DFT results

near-interface Si dangling bond backed by three Si, Al2O3 on Si(001), 0.5 Å into the Si from interface 2, the lower (001) face of Si against Al2O3, total charge 0, reaction: among the atoms of Si-Cl + H2O, a step that breaks Si-Cl, Al-O and O-H and forms Si-O, Al-Cl and O-H
functional: RPBE
remark: one path at one site in one model; a more direct path may be much lower; not checked against measurements
energy barrier from the initial state to the transition state: 0.48 eV

4H-carborundum, Ga_Si–Be_Si, 4H polytype, charge -1, on the Si site with 4 C at 1.89 to 1.90 Å, atom: Be with 4 C at 1.82 to 2.20 Å, part of the defect
functional: r2SCAN ΔSCF
remark: such values missed their lab check, which had only other elements; the ground state's spin is unsure; functionals differ on Be's initial-state shifts
initial-state contribution to the Be 1s core-level shift relative to substitutional Be on the Si site in charge state -2: 0.76 eV
final-state contribution to the Be 1s core-level shift relative to Be on the Si site in charge state -2: 0.02 eV